{"formula": "Cs2NiCl5", "sg": "I4mm", "case": "(100) surface, 10.8 Å thick layer", "xc": "HSE", "net magnetization [Bohr magnetons per atom]": 0.12}
{"formula": "Sr2ZrMnO6", "sg": "Fm-3m", "xc": "r²SCAN+SOC", "remark": "not the ground state", "net magnetization [Bohr magnetons per atom]": 0.30}
{"formula": "UCoAs2", "sg": "P4/nmm", "case": "(100) surface, 3.9 Å thick layer", "xc": "GGA-PBEsol", "net magnetization [Bohr magnetons per atom]": 0.22}
{"formula": "K2VBr6", "sg": "C2/m", "case": "(001) surface, 17.8 Å thick layer", "xc": "r²SCAN", "net magnetization [Bohr magnetons per atom]": 0.11}
{"formula": "Co2PtNi3", "sg": "R-3m", "case": "(0001) surface, 18.5 Å film", "xc": "r²SCAN", "net magnetization [Bohr magnetons per atom]": 1.10}
{"formula": "KCrS2", "sg": "P-3m1", "xc": "WC+U", "net magnetization [Bohr magnetons per atom]": 0.75}
{"formula": "IrPtCo6Ni2", "sg": "Pm", "xc": "GAM", "net magnetization [Bohr magnetons per atom]": 1.34}
{"formula": "Co6Al5Ge", "sg": "Cmmm", "case": "(010) surface, 18.0 Å thick layer", "xc": "GGA-PBEsol", "net magnetization [Bohr magnetons per atom]": 0.00}
{"formula": "NdRh2B2C", "sg": "I4/mmm", "xc": "r²SCAN", "net magnetization [Bohr magnetons per atom]": 0.53}
{"formula": "Co3Ag", "sg": "P-6m2", "case": "(11-20) surface, 7.7 Å film", "xc": "GGA-PBEsol", "net magnetization [Bohr magnetons per atom]": 1.25}
{"formula": "Sc2MnRh3", "sg": "Cmmm", "xc": "r²SCAN", "net magnetization [Bohr magnetons per atom]": 0.76}
{"formula": "Hf3Mn2Fe", "sg": "P4/mmm", "xc": "GGA-PBEsol", "net magnetization [Bohr magnetons per atom]": 0.21}
{"formula": "MoGaO4", "sg": "I41md", "xc": "HSE03", "net magnetization [Bohr magnetons per atom]": 0.17}
{"formula": "CoAg2Al2", "sg": "R3m", "case": "(11-20) surface, 7.0 Å film", "xc": "HSE", "net magnetization [Bohr magnetons per atom]": 0.37}
{"formula": "LiAg3Ru2O6", "sg": "C2/m", "xc": "GGA-PBEsol", "net magnetization [Bohr magnetons per atom]": 0.33}
{"formula": "Co3Zn", "sg": "P4/mmm", "case": "(110) surface, 5.3 Å thick layer", "xc": "HSE", "remark": "doubtful: the cells may be in different spin or electronic states, so their differences needn't come from the stated change", "net magnetization [Bohr magnetons per atom]": 1.33}
{"formula": "Ta2Co12AlGa", "sg": "I4/mmm", "xc": "r²SCAN", "net magnetization [Bohr magnetons per atom]": 0.72}
{"formula": "Mn10FeCoNi8", "sg": "I4/m", "xc": "GGA-PBEsol", "net magnetization [Bohr magnetons per atom]": 2.16}
{"formula": "VW", "sg": "Cmmm", "case": "(100) surface, 7.7 Å thick layer", "xc": "WC", "net magnetization [Bohr magnetons per atom]": 0.39}
{"formula": "K2CuVSe4", "sg": "Fddd", "case": "(100) surface, 6.9 Å thick layer", "xc": "r²SCAN", "remark": "doubtful: the run may have ended in a false, metastable or unconverged electronic or spin state", "net magnetization [Bohr magnetons per atom]": 0.18}
{"formula": "Sr2IrO4", "sg": "I4/mmm", "xc": "r²SCAN", "net magnetization [Bohr magnetons per atom]": 0.14, "experiment": "Sr2IrO4 (I41/acd): saturation moment per atom 0.02 μB (weak ferromagnetic moment from spin canting, approximate)"}
{"formula": "FrRbMnF6", "sg": "F-43m", "case": "(110) surface, 12.5 Å thick layer", "xc": "GGA-PBEsol", "net magnetization [Bohr magnetons per atom]": 0.33}
{"formula": "MgIn2Ru3Co6C3", "sg": "C2/m", "xc": "GGA-PBEsol", "net magnetization [Bohr magnetons per atom]": 0.24}
{"formula": "WTi2O6", "sg": "P-31m", "case": "(10-10) surface, 17.2 Å thick layer", "xc": "LDA", "net magnetization [Bohr magnetons per atom]": 0.08}